Crystal	Symmetry	Case	Method	Remark	Result
LaAuTe2	Pnnm	-	HSE06	-	average volume per atom 35.1 Å3/atom
BaSrZn2SiGa	P3m1	on the lattice of BaSrZn2SiSn	GGA-PBEsol	doubtful	direction-averaged ωp 3.233 eV; ωp (basal plane) 3.689 eV; intraband plasma energy for polarisation parallel to the c axis 2.036 eV; ρ0λ along c 35.93 10⁻¹⁶ Ω m²